Simulation summary

We ran DFT (r2SCAN) on an extra Au atom in hydrogenated amorphous silicon, with 10% H (charge -1, mean over cells' lowest sites) (remark: this method missed its lab check; a learned potential made the glass) and found that its distance from Au to its nearest atom is 2.40 Å. When Au_Zr at the (0001) I2 stacking fault in zirconium (space group P63/mmc) is calculated with DFT (r2SCAN), the distance from Au to its nearest atom (on the site nearest the fault plane) is 3.144 Å, the distance from Au to its nearest atom (far from the fault) is 3.121 Å and the relaxation volume (far from the fault) is -9.8 Å³.